Q: What does DFT (r2SCAN) give for a Zn atom (bonded to 4 O; 2.96 Å from the defect) at an O vacancy (charge +2; the missing O was bonded to 1 In, 1 Ga and 1 Zn; nearest metals In at 2.2 Å, Zn at 2.7 Å, Ga at 2.8 Å, Zn at 3.0 Å and Zn at 3.2 Å) in low-density a-InGaZnO4 (ρ = 5.24 g/cm³) (remark: not checked against measurements; a learned potential made the glass; without the cell's charged background, about 0.2 eV higher per unit of positive charge; with the core hole its sign may differ)?
A: The initial-state Zn 1s binding energy relative to the average for zinc in the defect-free film is 0.20 eV and the initial-state Zn 1s core-level binding energy shift relative to the same atom in the defect-free structure is -0.06 eV.